Computed values

a-In-Ga-O (cation ratio In:Ga = 1:1), O atom (bonded to 3 In; 3.33 Å from the defect) at an O vacancy (charge 0; the missing O was bonded to 3 In and 1 Ga; nearest metals In at 1.7 Å, Ga at 1.8 Å, In at 2.2 Å, In at 2.6 Å and Ga at 3.0 Å) by HSE06 on r2SCAN geometries (remark: such values missed their lab check; a learned potential made the glass) => quadrupole coupling C_Q of ¹⁷O 5.52 MHz
the gas-phase reaction CrCp2 + HF → CrCpF + CpH by PBE0-D3(BJ) (remark: not checked against measurements; a ground state's spin is unsure) => reaction entropy at 298 K and 1 bar 68 J/(mol K)
alpha-Al2O3, cadmium atom occupying an aluminum lattice site, charge +1, spin 1, about C3 symmetry, nucleus: Al with 6 O at 1.84 to 2.01 Å, 2.01 Å from the atom with the most spin by DD-PBE0 on HSE06 geometries (remark: the isotropic part lacks core polarization) => isotropic ²⁷Al hyperfine coupling a -6.53 MHz, axial ²⁷Al hyperfine coupling b (A∥ = a + 2b) 0.16 MHz
non-crystalline In–Ga–Zn oxide with [In]:[Ga]:[Zn] = 3:1:1, In atom (bonded to 6 O; 3.28 Å from the defect) at an O vacancy holding two H (charge 0; as two H on metals; the missing O was bonded to 1 In and 2 Ga; nearest metals Ga at 2.0 Å, Ga at 2.2 Å, In at 2.7 Å, In at 3.4 Å and In at 3.6 Å) by DFT (r2SCAN) (remark: such values missed their lab check, which had only other elements; a learned potential made the glass) => quadrupole coupling C_Q of ¹¹⁵In 162 MHz, field-gradient asymmetry η 0.50
Rh(CH2CHCH2)(CO) on the Si-terminated RhSi(011) surface (MnP type, axes b < a < c) with a precoverage of 15.2 Si per nm², slab area 1.58 × 10⁻¹⁴ cm² per cell by rev-vdW-DF2 (remark: this method missed its lab check on clean surfaces) => formation energy (against Rh(s), CH4(g), H2O(g) and H2(g)) 3.48 eV
H3PO4-promoted aqueous hydrolysis of the Si–H bond in a SiH2(SiH3)-H cluster representing silicon, reactants plus 3 explicit H2O, etchant conc. 1 M, direct non-adduct route by ωB97M-V/SMD//B3LYP-D4 (remark: this method missed its lab check) => gas-phase electronic part of the Gibbs energy barrier at 25 °C 96.7 kJ/mol, continuum solvation part of the Gibbs energy barrier at 25 °C -11.1 kJ/mol, zero-point part of the Gibbs energy barrier at 25 °C -0.8 kJ/mol, thermal enthalpy part of the Gibbs energy barrier at 25 °C -1.9 kJ/mol, entropic (-TΔS) part of the Gibbs energy barrier at 25 °C 53.0 kJ/mol
rutile SnO2, chromium atom occupying a tin lattice site, charge +1, spin 1/2, about D2h symmetry, nucleus: Sn with 6 O at 2.05 to 2.14 Å, 3.72 Å from the atom with the most spin, mean of 4 alike by DD-PBE0 on HSE06 geometries (remark: the ground state is unsure; the isotropic part lacks core polarization) => isotropic ¹¹⁹Sn hyperfine coupling a -59.5 MHz, axial ¹¹⁹Sn hyperfine coupling b (A∥ = a + 2b) -3.08 MHz
a-Ga-Zn-O (cation ratio Ga:Zn = 5:1), Ga atom (bonded to 4 O at 1.82 to 1.92 Å) (the 2nd highest in coupling of 3 such), quenched, defect-free, sample ID 6 by r2SCAN with semicore states (remark: such values missed their lab check; a learned potential made the glass) => quadrupole coupling C_Q of ⁷¹Ga -15.2 MHz
bixbyite In2O3 in Ia-3, Pb on In's site, C2-symmetric In site, charge +1, no free-carrier scattering, 1e20 defects/cm³ by PBEsol (partly with r2SCAN force constants) + T-matrix and Boltzmann transport (remark: the same calculation in r2SCAN missed its lab check on dopants that give free carriers; the defect's scattering is probably a little low) => lattice thermal conductivity at 300 K (free paths limited by boundaries to 20 nm) 3.43 W/(m K), lattice thermal conductivity at 300 K (free paths limited by boundaries to 100 nm) 5.64 W/(m K), lattice thermal conductivity at 300 K (free paths limited by boundaries to 1000 nm) 9.39 W/(m K)
Br on Al3Ti(110), Al-terminated and precovered with 8.6 Br adatoms/nm², slab area 1.4 × 10⁻¹⁴ cm² per cell by optB88-vdW//rev-vdW-DF2 (remark: the same calculation in rev-vdW-DF2 missed its lab check on clean surfaces; the surface itself rearranges; the layer rearranges into a lower form than its reference; an adsorbed state may be short-lived; the layer has a lower arrangement that the search missed; may include a further rebuilding of the surface) => adsorption energy (negative if bound) -1.58 eV, change in adsorption energy from the clean surface (positive if weaker) 1.65 eV
α-quartz SiO2 in No. 154, defect pair of an interstitial potassium atom and a boron atom occupying a silicon lattice site, minimum-energy configuration at every charge state by HSEsol (remark: depends on the cell's size; not checked against measurements) => pressure coefficient of the transition level's height above the valence band (+1/0) -67 meV/GPa, pressure coefficient of the transition level's depth below the conduction band (+1/0) 171 meV/GPa
amorphous HfO2 slab, bare before O was replaced by 2 F at 5.0 per nm², recoil ejection of HfF5 from the surface, recoil of 13.05 eV along the outward normal given to the entire HfF5 group with the ligands it shares with neighbours, 1 Hf–F and 4 F–Hf surface bonds, Hf 1.87 Å beneath the top atom, cell area 1.19 nm², 0 K, one trajectory by r2SCAN molecular dynamics (remark: a learned potential made the glass) => force pulling the HfF5 back (at 158.9 fs) 0.53 eV/Å, force pulling the HfF5 back (at 187.05 fs) 0.38 eV/Å, force pulling the HfF5 back (at 214.05 fs) 0.36 eV/Å